| formula | symmetry | system | functional | result | lab value |
|---|---|---|---|---|---|
| Fe₄Ge₂B | I4/mcm | - | r2SCAN meta-GGA | ρ_calc 7.51 g/cm3; ΔE vs. competing phases 76 meV/atom; cohesive energy 4.72 eV per atom; total density of states (TDOS) at EF 0.54 per eV per atom | - |
| Ca₇SnGe₈F₄₈ | R3 | - | r2SCAN meta-GGA | net spin moment 0.00 μ_B/atom | - |
| ReOs3Ir3 | Pbcm | (001) surface | r2SCAN meta-GGA | surface energy 2.93 J/m2 | - |
| 4H-SiC | - | - | a calculation of effective masses (r²SCAN on HSE06's structure, without spin-orbit coupling) | DOS effective mass of electrons mde 0.77 m_0; density of states effective mass of holes mdh 2.34 m_0; ⟨mh*⟩ 1.27 m_0; smallest vertical gap to the next band up among states near the conduction band edge 0.11 eV; effective electron mass mn* in the direction of lowest mass 0.34 m_0; maximum directional electron effective mass 0.38 m_0 | hole mass 1 m_e (4H, density-of-states), electron mass 0.36 m_e (4H, conductivity) |
| double perovskite La₂MgMnO₆ | - | - | r²SCAN+U | ρ_calc 6.43 g/cm3; ΔE vs. competing phases -77 meV/atom | - |
| ScNbN₂ | R3̄m | - | DFT (PBEsol) | shear modulus μ 165 GPa; Young's modulus 413 GPa | - |
| (011) Tb₅NiBi₂ surface | Pnma | - | r2SCAN meta-GGA | surface energy 0.84 J/m2 | - |
| (010) Pt₃Ga₂GeSi₃ surface | Pcca | - | r2SCAN meta-GGA | surface energy 0.95 J/m2 | - |